Calculated properties

compound; symmetry; system; method; remark; formation energy E_f [eV]
ordered In0.875Ga0.125As0.625Sb0.375; Pm, No. 6; Va_As⁰ defect (site 5 of 5), 32-atom simulation cell, with respect to the elemental phases; r²SCAN+SOC; doubtful: it includes the strain energy of another functional's geometry; 2.62
Hf4VC5; R-3m, No. 166; Va_Hf⁰ defect (site 2 of 2), 30-atom simulation cell, with respect to the elemental phases; vdW-DF2; doubtful: it includes the strain energy of another functional's geometry; 6.59
Pt6GaGe; I-42m, No. 121; Ga_Ge⁰ defect, 32-atom simulation cell, with respect to the elemental phases; PET-MAD-S 1.6 (machine-learned potential); -; -0.72
Ba3Hf2ZrO9; P-3m1, No. 164; Va_Ba⁰ defect (site 2 of 2), 45-atom simulation cell, with respect to the elemental phases; DFT-LDA; doubtful: it includes the strain energy of another functional's geometry; 9.31
chalcopyrite CuGaSe2; -; Ga_Cu⁰ defect, 32-atom simulation cell, with respect to the elemental phases; DFT (PBEsol); -; 1.53
Sc6PtP2Se3; P-1, No. 2; Va_Se⁰ defect (site 2 of 2), 36-atom simulation cell, with respect to the elemental phases; r²SCAN+D3(BJ); -; 4.71
YSc4InN6; Pm, No. 6; Va_Sc⁰ defect (site 4 of 4), 24-atom simulation cell, with respect to the elemental phases; DFT (PBEsol); doubtful; 9.84
Y2RhAl8; P4/mmm, No. 123; He_i⁰ defect, 33-atom simulation cell, with respect to the elemental phases; DFT (PBEsol); -; 1.27
SrMg2Rh; R3m, No. 160; Rh_Mg⁰ defect (site 2 of 2), 32-atom simulation cell, with respect to the elemental phases; HSE06 hybrid DFT; doubtful: it includes the strain energy of another functional's geometry; 0.39
Ba3Ru4Ga4; I-42m; neutral O interstitial, 33-atom cell, from the pure elements; r2SCAN meta-GGA; -; -2.76
NbRhCo2; P4/mmm; neutral Nb-on-Rh antisite, 32-atom cell, from the pure elements; optB86b-vdW; doubtful: it includes the strain energy of another functional's geometry; 1.45
ordered Zr0.5Ti0.5TaSi4; Amm2, No. 38; Zr_Ta⁰ defect, 36-atom simulation cell, with respect to the elemental phases; r2SCAN meta-GGA; -; -1.13